First-principles data

formula & symmetry & theory & bulk modulus B_0 [GPa] \\
\hline
NbHf₄Sc₃N₈ & P4/mmm & r2SCAN & 262 \\
MoZr₁₈Sc₁₇ & P312 & PBEsol & 79 \\
CrC₁₆S₇F₄₈ & P1 & r2SCAN+rVV10 & 12 \\
Ag₅LaBa₂Se₆ & C2/m & r2SCAN+rVV10 & 51 \\
Sc₅Te₄Se₄ & P2/m & r2SCAN+rVV10 & 35 \\
AlPt₂Ge & Pmc2₁ & r2SCAN & 166 \\
Zn₄HgSeS₄ & I4̄ & r2SCAN+rVV10 & 74 \\
Al₁₆Pd₇Sc₆ & Fm3̄m & r2SCAN & 114 \\